- stibnite Sb₂S₃ (Pnma, #62), +2% uniaxial strain along [001]: HSE06+D3 minimum optical phonon frequency ω_min at the Γ point (imaginary modes negative) 18.29 cm⁻¹
- θ-TaN (P-6m2), +1.5% biaxial strain in the (10-10) plane, other dimensions held: DFT-PBEsol minimum optical phonon frequency ω_min at the Γ point (imaginary modes negative) 495.6 cm⁻¹
- Ca2RhSi (Amm2): DFT-PBEsol minimum optical phonon frequency ω_min at the Γ point (imaginary modes negative) 95.88 cm⁻¹, λ 0.374, electron MFP at room temperature 6.040 nm
- SrPbO₂ (Pmmn, #59), on the lattice of SrSnO2: DFT-PBEsol minimum optical phonon frequency ω_min at the Γ point (imaginary modes negative) 24.60 cm⁻¹, mean electronic dielectric constant ε_∞ 5.338, long-wavelength refractive index n_∞ averaged over polarisation directions 2.310